Calculated properties

compound & symmetry & case & method & remark & result \\
\hline
α-cristobalite SiO2(101) with 4.9 single silanols per nm² & - & reaction O-SiH(NMe2)2* + H2O → O-Si(NMe2)2(OH)* + H2 (co-reactant's ligand exchange; following O-H* + SiH(NMe2)3 → O-SiH(NMe2)2* + HNMe2; the grafted Si is bonded to one O of the surface), 1.63 nm² cell & HSE06-D3(BJ)//r²SCAN+rVV10 with a CCSD(T) cluster correction & not checked against measurements; includes a rearrangement after desorption & energy required to desorb the gaseous product -0.40 eV \\
gaseous AlCl(PH3) & - & name: chloro(phosphine)aluminium & binary-encounter-Bethe (BEB) theory on Hartree-Fock orbitals with an ωB97M-V threshold & this method missed its lab check & total electron ionization (EI) cross-section maximum 11.7 Å² \\
a-In2O3 & - & In atom (bonded to 6 O; to 5 O without the defect; 3.44 Å from the defect) at an O vacancy holding two H (charge +2; as one H on metal and a hydroxyl; the missing O was bonded to 3 In; nearest metals In at 2.2 Å, In at 2.3 Å, In at 2.4 Å, In at 3.2 Å and In at 3.2 Å) & HSE06 on r²SCAN geometries & such values missed their lab check, which had only other elements; a learned potential made the glass & indium-115 quadrupolar coupling C_Q -340 MHz \\
gas-phase ion-pair formation e⁻ + Sn(OH)(iPr-amd) → Sn(OH)⁻ + iPr-amd⁺ (rearranged) + e⁻ & - & iPr-amd: N,N'-diisopropylacetamidinato & ωB97M-V//ωB97X-D3(BJ) & not checked against measurements & thermochemical threshold Eth(0 K) 8.29 eV \\
monoclinic HfO2 & P21/c & In on Hf's site next to Nb on Hf's site, charge -1, spin 1/2, about C1 symmetry, nucleus: Hf with 7 O at 2.04 to 2.24 Å, 4.05 Å from the atom with the most spin & r²SCAN on HSE06 geometries & - & N↑ − N↓ in the atom's Voronoi cell 0.004 electrons \\
reaction Pt(MeCp)(CH3)* → Pt(CH3)* + (MeCp)* on Pt(111) & - & - & harmonic transition-state theory on optB88-vdW//rev-vdW-DF2 & the same calculation in rev-vdW-DF2 missed its lab check on barriers; an adsorbate's ring lies on the surface, and has nearly left its metal & log10 of the forward rate coefficient in s⁻¹ at 200 °C 8.1; log10 of the forward rate coefficient in s⁻¹ at 300 °C 9.0; log10 of the forward rate coefficient in s⁻¹ at 400 °C 9.7 \\
Ti segregant at the N-terminated Ir(111)/TiN(111) coincidence interface & - & energetically preferred site, 1.02 nm² of interface per solute atom, 16:13 surface cells matched at 13.9°, mismatch strain of 0.8% and 0.8% taken up by TiN & r²SCAN & an idealized interface, with no sites tried inside the TiN & distance between the titanium solute and its closest nitrogen neighbor 2.06 angstrom; distance between the titanium solute and its closest iridium neighbor 2.58 angstrom; q_Bader of the Ti solute 1.73 e; Voronoi volume VV of solute Ti 13.3 Å3 \\
interstitial H in amorphous InGaZnO4 of low density (5.24 g/cm³) & - & 168-atom sample no. 5 & HSE06 (relaxed in HSE06) + transition-state theory with r²SCAN prefactors & a learned potential made the glass; the activation energy is too high, to judge by measurements & log10(D [cm²/s]) (q = +1, T = 100 °C) -14.7; log10(D [cm²/s]) (q = +1, T = 200 °C) -12.0; log10(D [cm²/s]) (q = +1, T = 300 °C) -10.3; log10(D [cm²/s]) (q = +1, T = 400 °C) -9.1 \\
isolated slab with 6 metal-atom layers built from bulk P21/c Hf0.5Zr0.5O2 in the (-111) orientation & - & Hf and Zr in alternating planes, unpassivated surfaces, 1 Ba replacing Hf and 1 O vacancy per 44-Å² cell, dopants centrally placed & r²SCAN+rVV10 & not checked against measurements; the k-mesh can miss a band edge & depth of the valence band maximum below the higher of the two surface vacuum levels 6.90 eV; ionization energy (IE) on the side with the lower vacuum energy 6.64 eV; electron affinity χ on the side with the higher vacuum level 3.16 eV; electron affinity χ at the face with the lower vacuum level 2.90 eV; theoretical energy gap (counting any surface states) 3.7 eV \\
ordered Hf0.5Zr0.5O2 & Pc & Si at the Hf position, polar orthorhombic phase, alternating Hf and Zr (001) layers, charge state -1, C1 symmetry & PBEsol at r²SCAN's lattice & - & interatomic distance d_Si–O from the defect Si, averaged over 3 adjacent O atoms 1.711 angstrom \\
cubic Y2O3 & Ia-3 & complex of Ca at the Y position and Ge at the Y position, ground-state structure at each charge state q & HSE & the supercell may bias an open shell's anisotropy; its two charges lie on unlike sites or axes; not checked against measurements & (+1/0) charge transition level above the VBM at -1.5% hydrostatic volume change 0.936 eV; (+1/0) charge transition level above the VBM at +1.5% hydrostatic volume change 0.982 eV; ε(+1/0) − E_VBM at -2% (001) biaxial strain, lowest-energy orientation 0.913 eV; ε(+1/0) − E_VBM at +2% (001) biaxial strain, lowest-energy orientation 0.909 eV; Fermi level above EV at which the stable charge state changes between +1 and 0, for the lowest-energy defect orientation at -1% strain under uniaxial stress along [110] 0.957 eV; Fermi level above EV at which the stable charge state changes between +1 and 0, for the lowest-energy defect orientation at +1% strain under uniaxial stress along [110] 0.946 eV \\
(10-10)-oriented LaCl3 surface & - & reaction La* + 3 Cl* + CH3OH(g) → La vacancy + LaCl2(OCH3)(g) + HCl(g) at a top La atom (originally bonded to 8 Cl), simulation cell with a 1.96 nm² cross-section parallel to the surface & ωB97M-V//r²SCAN+rVV10 & r2SCAN+rVV10 missed its lab check on which materials etch & overall reaction energy per atom removed 5.85 eV \\
Rh & Fm-3m & randomly distributed substitutional Cu on Rh sites, 5.8 for every 100 atomic sites of the perfect crystal & GGA-PBEsol & - & g(EF), electronic density of states per atom at the Fermi level 1.3 states/(eV atom) \\
reaction Ir(CH2CHCHCH2)(Cp)* + O* → Ir(CH2CHCCH2)(Cp)* + OH* on Ir(111) precovered with 7.4 O per nm² & - & 1.61 nm² of surface per periodic cell & rev-vdW-DF2 & this method missed its lab check on clean surfaces' barriers; the barrier may be too high, as the path starts above the reactants' lowest state; a lower path, on which other bonds change too, may exist; the clean surface's cell may differ in width; the clean surface's value is doubtful & transition-state energy relative to that on the clean surface, both referenced to the gas phase 1.66 eV \\
GaP & F-43m & Si_Ga at the Ga core of the Lomer edge dislocation, Burgers vector 1/2⟨110⟩, line along ⟨110⟩, glide plane (001), core structure: 5/7 ring, one defect per 15.4 Å of line & r²SCAN & the crystal between the cell's cores is strongly sheared & d_min(Si–X) in bulk, X = any neighboring atom, charge state +1 2.29 angstrom; q_Löwdin(Si), bulk, defect charge +1 0.47 e \\
amorphous Si3N4 with 4.3 NH2 and 4.3 NH per nm² & - & etch step (*N)2(*NH)Si(OH) + H2O(g) → (*N)(*NH)Si(OH)2 + *NH (H2O breaking the Si-N back bond (to *N), with a neighbouring group of the surface as the proton's relay), at the Si that starts bonded to O at 1.64, N at 1.71, N at 1.79 and N at 1.86 Å, whose 1.86 Å bond breaks, 1.16 nm² cell & transition-state theory on HSE06-D3(BJ)//r²SCAN+rVV10 & r2SCAN+rVV10 missed its lab check on barriers; a higher saddle may lie on the way; a lower path may exist; its edge-sharing tetrahedra may be unusually reactive; one patch of a glass that a learned potential made; one site of one small amorphous model; the surface is metastable, as it has a lower form & log10 of the forward rate per vacant site (s⁻¹) from the gas at a reactant partial pressure of 1 Torr and 250 °C -9.0; log10 of the forward rate per vacant site (s⁻¹) from the gas at a reactant partial pressure of 1 Torr and 600 °C -4.8; log10 of the rate constant in s⁻¹ for reaction from the adsorbed state at 25 °C -16.9; log10 of the rate constant in s⁻¹ for reaction from the adsorbed state at 250 °C -4.8; log10 of the rate constant in s⁻¹ for reaction from the adsorbed state at 600 °C 1.7 \\